formula; space group; method; ε_2 at 0.5 eV excluding the intraband (Drude) term; ε_2 at 0.75 eV excluding the intraband (Drude) term; ε_2 at 1 eV excluding the intraband (Drude) term; ε_2 at 1.25 eV excluding the intraband (Drude) term; ε_2 at 1.5 eV excluding the intraband (Drude) term; ε_2 at 2 eV excluding the intraband (Drude) term
Sc4Ni2InGe4; C2/m; DFT (r2SCAN); 45; 29; 28; 27; 23; 20